Task: estimate the DFT (r2SCAN) result for interstitial B at the metastable form of the coincidence interface of C54 TiSi2(001) with N-terminated TiN(111) (most stable interstitial site, one solute atom per 1.38 nm², matched at 7:19 surface cells, rotated by 4.2°, TiN strained by -3.1% and -3.6%, with a the shortest axis and c the longest) (remark: not checked against measurements; an idealized interface, with no sites tried inside the TiN; the clean interface may be only metastable).
Answer: E_seg relative to a bulk TiSi2 interstitial site (negative = bound) -1.12 eV